First-principles data

Nb2FeRu5B2 (P4/mbm) was studied in DFT (r2SCAN), where its plasma frequency ω_p equals 3.15 eV, its v_F,rms equals 3.37 ×10⁵ m/s, its ρλ equals 17.8 ×10⁻¹⁶ Ω m², its minimum plasma energy ħω_p equals 2.19 eV, its largest principal plasma frequency equals 4.48 eV and its ρλ product along the best axis equals 9.63 ×10⁻¹⁶ Ω m².

Within DFT (r2SCAN), tetragonal ScCr2Pd9 (P4/mmm) is found to have a plasma frequency ω_p of 3.17 eV, a v_F,rms of 2.49 ×10⁵ m/s, a ρλ of 14.1 ×10⁻¹⁶ Ω m², a minimum plasma energy ħω_p of 2.45 eV, a largest principal plasma frequency of 3.47 eV and a ρλ product along the best axis of 12.5 ×10⁻¹⁶ Ω m².

NiCuZn (Imm2) was studied in DFT (r2SCAN), where its plasma frequency ω_p equals 6.58 eV, its v_F,rms equals 7.14 ×10⁵ m/s, its ρλ equals 8.31 ×10⁻¹⁶ Ω m², its minimum plasma energy ħω_p equals 5.69 eV, its largest principal plasma frequency equals 7.22 eV and its ρλ product along the best axis equals 7.38 ×10⁻¹⁶ Ω m².

orthorhombic La3RhBi (Cmcm) was studied in r2SCAN+rVV10, where its plasma frequency ω_p equals 2.30 eV, its v_F,rms equals 2.63 ×10⁵ m/s, its ρλ equals 26.9 ×10⁻¹⁶ Ω m², its minimum plasma energy ħω_p equals 2.15 eV, its largest principal plasma frequency equals 2.52 eV and its ρλ product along the best axis equals 22.8 ×10⁻¹⁶ Ω m².

Within DFT (r2SCAN), cubic RhIrCuGa (F-43m) is found to have a plasma frequency ω_p of 6.13 eV, a v_F,rms of 4.78 ×10⁵ m/s and a ρλ of 7.12 ×10⁻¹⁶ Ω m².

CsK4Cu3F12 (Im-3) was studied in DFT (r2SCAN), where its plasma frequency ω_p equals 0.24 eV, its v_F,rms equals 0.18 ×10⁵ m/s, its ρλ equals 162 ×10⁻¹⁶ Ω m² and its spin polarization of the current equals 100 %.

monoclinic KCuSe3 (C2/c) was studied in r2SCAN+rVV10, where its plasma frequency ω_p equals 2.78 eV, its v_F,rms equals 5.91 ×10⁵ m/s, its ρλ equals 39.9 ×10⁻¹⁶ Ω m², its minimum plasma energy ħω_p equals 1.39 eV, its largest principal plasma frequency equals 4.19 eV and its ρλ product along the best axis equals 18.6 ×10⁻¹⁶ Ω m².

rhombohedral La3Cu2Zn7 (R-3m) was studied in DFT (r2SCAN), where its plasma frequency ω_p equals 3.76 eV, its v_F,rms equals 4.24 ×10⁵ m/s, its ρλ equals 15.6 ×10⁻¹⁶ Ω m², its minimum plasma energy ħω_p equals 3.67 eV, its largest principal plasma frequency equals 3.94 eV and its ρλ product along the best axis equals 14.6 ×10⁻¹⁶ Ω m².

orthorhombic Hf4Zn3Ga (Pmmm) was studied in DFT (r2SCAN), where its plasma frequency ω_p equals 3.33 eV, its v_F,rms equals 3.87 ×10⁵ m/s, its ρλ equals 18.3 ×10⁻¹⁶ Ω m², its minimum plasma energy ħω_p equals 2.89 eV, its largest principal plasma frequency equals 3.62 eV and its ρλ product along the best axis equals 15.2 ×10⁻¹⁶ Ω m².

Within DFT (r2SCAN), tetragonal Y9Mg5Pt4 (P4/mmm) is found to have a plasma frequency ω_p of 2.65 eV, a v_F,rms of 2.95 ×10⁵ m/s, a ρλ of 23.0 ×10⁻¹⁶ Ω m², a minimum plasma energy ħω_p of 2.27 eV, a largest principal plasma frequency of 3.26 eV and a ρλ product along the best axis of 16.0 ×10⁻¹⁶ Ω m².

Within DFT (r2SCAN), tetragonal Sr4AgZn (P4/mmm) is found to have a plasma frequency ω_p of 3.62 eV, a v_F,rms of 4.53 ×10⁵ m/s, a ρλ of 18.9 ×10⁻¹⁶ Ω m², a minimum plasma energy ħω_p of 3.43 eV, a largest principal plasma frequency of 3.98 eV and a ρλ product along the best axis of 18.9 ×10⁻¹⁶ Ω m².

Within DFT (r2SCAN), tetragonal YGaSn2 (P4/mmm) is found to have a plasma frequency ω_p of 6.29 eV, a v_F,rms of 9.71 ×10⁵ m/s, a ρλ of 13.0 ×10⁻¹⁶ Ω m², a minimum plasma energy ħω_p of 5.17 eV, a largest principal plasma frequency of 6.78 eV and a ρλ product along the best axis of 11.5 ×10⁻¹⁶ Ω m².

hexagonal Zr2Ga (P6_3/mmc) was studied in DFT (r2SCAN), where its plasma frequency ω_p equals 4.15 eV, its v_F,rms equals 3.76 ×10⁵ m/s, its ρλ equals 11.5 ×10⁻¹⁶ Ω m², its minimum plasma energy ħω_p equals 3.34 eV, its largest principal plasma frequency equals 5.43 eV and its ρλ product along the best axis equals 7.11 ×10⁻¹⁶ Ω m².

Within DFT (r2SCAN), Hf4GaSi3 (Pmm2) is found to have a plasma frequency ω_p of 3.22 eV, a v_F,rms of 4.23 ×10⁵ m/s, a ρλ of 21.9 ×10⁻¹⁶ Ω m², a minimum plasma energy ħω_p of 2.93 eV, a largest principal plasma frequency of 3.60 eV and a ρλ product along the best axis of 18.8 ×10⁻¹⁶ Ω m².

Within DFT (r2SCAN), cubic Zr4Os2N (Fd-3m) is found to have a plasma frequency ω_p of 1.62 eV, a v_F,rms of 2.36 ×10⁵ m/s and a ρλ of 48.8 ×10⁻¹⁶ Ω m².

Ti5Pd4In (Pmmm) was studied in DFT (r2SCAN), where its plasma frequency ω_p equals 3.62 eV, its v_F,rms equals 3.22 ×10⁵ m/s, its ρλ equals 13.0 ×10⁻¹⁶ Ω m², its minimum plasma energy ħω_p equals 2.71 eV, its largest principal plasma frequency equals 4.38 eV and its ρλ product along the best axis equals 9.14 ×10⁻¹⁶ Ω m².

Within DFT (r2SCAN), YAu2InGa (P4/nmm) is found to have a plasma frequency ω_p of 5.52 eV, a v_F,rms of 7.45 ×10⁵ m/s, a ρλ of 12.8 ×10⁻¹⁶ Ω m², a minimum plasma energy ħω_p of 5.35 eV, a largest principal plasma frequency of 5.61 eV and a ρλ product along the best axis of 12.1 ×10⁻¹⁶ Ω m².

monoclinic RbRa4O5 (C2/m) was studied in DFT (r2SCAN), where its plasma frequency ω_p equals 1.51 eV, its v_F,rms equals 2.38 ×10⁵ m/s, its ρλ equals 60.3 ×10⁻¹⁶ Ω m², its minimum plasma energy ħω_p equals 0.45 eV, its largest principal plasma frequency equals 2.50 eV and its ρλ product along the best axis equals 23.4 ×10⁻¹⁶ Ω m².

monoclinic La2RuAgIn (P2_1/m) was studied in DFT (r2SCAN), where its plasma frequency ω_p equals 2.60 eV, its v_F,rms equals 3.42 ×10⁵ m/s, its ρλ equals 26.4 ×10⁻¹⁶ Ω m², its minimum plasma energy ħω_p equals 2.34 eV, its largest principal plasma frequency equals 2.74 eV and its ρλ product along the best axis equals 24.0 ×10⁻¹⁶ Ω m².

monoclinic La6S5 (C2/m) was studied in r2SCAN+rVV10, where its plasma frequency ω_p equals 2.88 eV, its v_F,rms equals 3.94 ×10⁵ m/s, its ρλ equals 24.8 ×10⁻¹⁶ Ω m², its minimum plasma energy ħω_p equals 2.33 eV, its largest principal plasma frequency equals 3.27 eV and its ρλ product along the best axis equals 20.3 ×10⁻¹⁶ Ω m².

cubic RhPtSb (F-43m) was studied in DFT (r2SCAN), where its plasma frequency ω_p equals 5.16 eV, its v_F,rms equals 4.52 ×10⁵ m/s and its ρλ equals 11.4 ×10⁻¹⁶ Ω m².

orthorhombic Ti3Ru4Ge (Pmmm) was studied in DFT (r2SCAN), where its plasma frequency ω_p equals 2.37 eV, its v_F,rms equals 4.68 ×10⁵ m/s, its ρλ equals 43.0 ×10⁻¹⁶ Ω m², its minimum plasma energy ħω_p equals 1.96 eV, its largest principal plasma frequency equals 2.93 eV and its ρλ product along the best axis equals 29.6 ×10⁻¹⁶ Ω m².

tetragonal SrCoRuAs2 (I-4m2) was studied in DFT (r2SCAN), where its plasma frequency ω_p equals 3.20 eV, its v_F,rms equals 4.30 ×10⁵ m/s, its ρλ equals 22.3 ×10⁻¹⁶ Ω m², its minimum plasma energy ħω_p equals 2.15 eV, its largest principal plasma frequency equals 3.62 eV and its ρλ product along the best axis equals 18.4 ×10⁻¹⁶ Ω m².

Within r2SCAN+U, orthorhombic CaYMn2O6 (Pmn2_1) is found to have a plasma frequency ω_p of 2.62 eV, a v_F,rms of 4.41 ×10⁵ m/s, a ρλ of 33.6 ×10⁻¹⁶ Ω m², a minimum plasma energy ħω_p of 2.15 eV, a largest principal plasma frequency of 2.86 eV and a ρλ product along the best axis of 28.4 ×10⁻¹⁶ Ω m².

Within DFT (r2SCAN), orthorhombic Sr2Zn2In (Cmmm) is found to have a plasma frequency ω_p of 4.74 eV, a v_F,rms of 7.04 ×10⁵ m/s, a ρλ of 16.2 ×10⁻¹⁶ Ω m², a minimum plasma energy ħω_p of 2.81 eV, a largest principal plasma frequency of 5.46 eV and a ρλ product along the best axis of 12.1 ×10⁻¹⁶ Ω m².

tetragonal LaPtCuSn2 (P4/nmm) was studied in DFT (r2SCAN), where its plasma frequency ω_p equals 4.95 eV, its v_F,rms equals 7.38 ×10⁵ m/s, its ρλ equals 15.5 ×10⁻¹⁶ Ω m², its minimum plasma energy ħω_p equals 3.97 eV, its largest principal plasma frequency equals 5.38 eV and its ρλ product along the best axis equals 13.1 ×10⁻¹⁶ Ω m².

Within DFT (r2SCAN), HfRuSi (Ima2) is found to have a plasma frequency ω_p of 2.40 eV, a v_F,rms of 3.28 ×10⁵ m/s, a ρλ of 31.4 ×10⁻¹⁶ Ω m², a minimum plasma energy ħω_p of 1.38 eV, a largest principal plasma frequency of 3.65 eV and a ρλ product along the best axis of 15.1 ×10⁻¹⁶ Ω m².

Zr2Nb4C3Sb3 (C2/c) was studied in DFT (r2SCAN), where its plasma frequency ω_p equals 3.04 eV, its v_F,rms equals 4.22 ×10⁵ m/s, its ρλ equals 24.3 ×10⁻¹⁶ Ω m², its minimum plasma energy ħω_p equals 2.80 eV, its largest principal plasma frequency equals 3.42 eV and its ρλ product along the best axis equals 20.5 ×10⁻¹⁶ Ω m².

monoclinic MgSc2NbN4 (P2/m) was studied in DFT (r2SCAN), where its plasma frequency ω_p equals 4.48 eV, its v_F,rms equals 7.35 ×10⁵ m/s, its ρλ equals 18.3 ×10⁻¹⁶ Ω m², its minimum plasma energy ħω_p equals 3.92 eV, its largest principal plasma frequency equals 5.25 eV and its ρλ product along the best axis equals 13.6 ×10⁻¹⁶ Ω m².

Within DFT (r2SCAN), monoclinic Sc2IrSi2 (C2/m) is found to have a plasma frequency ω_p of 2.64 eV, a v_F,rms of 2.97 ×10⁵ m/s, a ρλ of 22.3 ×10⁻¹⁶ Ω m², a minimum plasma energy ħω_p of 2.16 eV, a largest principal plasma frequency of 2.89 eV and a ρλ product along the best axis of 18.8 ×10⁻¹⁶ Ω m².

Within DFT (r2SCAN), tetragonal WPt9Cu2 (P4/mmm) is found to have a plasma frequency ω_p of 4.14 eV, a v_F,rms of 3.15 ×10⁵ m/s, a ρλ of 9.92 ×10⁻¹⁶ Ω m², a minimum plasma energy ħω_p of 3.35 eV, a largest principal plasma frequency of 4.49 eV and a ρλ product along the best axis of 8.73 ×10⁻¹⁶ Ω m².

Within DFT (r2SCAN), monoclinic Pd8Au2Ge (C2/m) is found to have a plasma frequency ω_p of 3.26 eV, a v_F,rms of 3.16 ×10⁵ m/s, a ρλ of 18.4 ×10⁻¹⁶ Ω m², a minimum plasma energy ħω_p of 2.51 eV, a largest principal plasma frequency of 3.99 eV and a ρλ product along the best axis of 14.3 ×10⁻¹⁶ Ω m².